DFT results

Ti4Ir4Si3Ge (space group Pm) / SevenNet-l3i5 (machine-learned potential) / energy of formation -0.95 eV/atom
(001) YRh4Ge2 surface (space group P42/mnm), d_slab = 9.6 Å / DFT-HSE06 (remark: doubtful: it includes the strain energy of another functional's geometry) / surface energy 2.09 J/m2
(10-10) V2FePt6 surface (space group P-62m), d_slab = 12.7 Å / r²SCAN+rVV10 (remark: not the ground state) / work function 5.10 eV
Sr2PdIn2Sn4 (space group I4/mmm), (101) surface, 22.7 Å film / SG4 / work function 3.66 eV